{"formula": "CdMg11O24Zn12", "sg": "#6", "xc": "r2SCAN+rVV10", "electron density-of-states effective mass [m₀]": 0.30, "DOS effective mass md* for holes [m₀]": 6.93, "smallest splitting between the lowest and next conduction bands near the conduction band minimum [eV]": 2.22, "m*e along the lightest axis [m₀]": 0.30, "maximum directional electron effective mass [m₀]": 0.31, "energy separation between the CBM and the opposite-spin conduction band edge [eV]": 0.00}
{"formula": "AsIn3Se3", "sg": "#8", "xc": "r2SCAN+rVV10", "mass density [g/cm3]": 5.33, "energy above the convex hull of competing phases [meV/atom]": 18, "E_coh [eV atom⁻¹]": 3.30}
{"formula": "NNbO7Rb4Sr2Zr", "sg": "#1", "xc": "r2SCAN+U ΔSCF, scaled to measurement", "estimated energy of the first Ce³⁺ 4f–5d absorption band [eV]": 3.04}
{"formula": "BiYZr", "sg": "#139", "xc": "r2SCAN+rVV10, with faces that a learned potential relaxed and DFT didn't", "energy of formation of a 5 nm nanocrystal based on surface slabs optimised with an ML potential instead of DFT [eV atom⁻¹]": -0.449}
{"formula": "CuLiO4W", "sg": "#148", "case": "(21-31) face", "xc": "r²SCAN", "r2SCAN-calculated adsorption energy E_ads for CO [eV]": -1.27}
{"formula": "Gd2BiO2", "sg": "I4/mmm", "xc": "r2SCAN+rVV10", "net spin moment [Bohr magnetons per atom]": 0.00}
{"formula": "HfPt5Sb2", "sg": "#139", "xc": "r²SCAN", "average volume per atom [Å³/atom]": 20.7}
{"formula": "O5SSn", "sg": "#62", "case": "gap: HSE06, wavelength: 589, thickness: 500", "xc": "r2SCAN with independent particles and HSE06's gap", "polarization-dependent absorption edge shift [eV]": 0.69, "linear absorption coefficient at a wavelength of 589 nm [per μm]": 0.00, "photovoltaic efficiency limit for an absorber thickness of 500 nm [%]": 0.0, "independent-particle electronic dielectric constant": 2.82, "constringence": 54.6}
{"formula": "Cu2Lu5Pd2", "sg": "#139", "xc": "r²SCAN", "average volume per atom [Å³/atom]": 20.9}
{"formula": "Lu14O47Si14", "sg": "#8", "case": "compare: mixture", "xc": "RPBE against the same mixture relaxed again", "RPBE energy relative to the mixture of competing phases [meV/atom]": 35}
{"formula": "Dy3IO4", "sg": "#123", "xc": "r²SCAN", "average volume per atom [Å³/atom]": 17.9}
{"formula": "CsF5Si", "sg": "#5", "case": "(11-2) face", "xc": "r2SCAN+rVV10", "remark": "perhaps lowered by a distortion", "surface energy per unit area [J/m^2]": 0.14}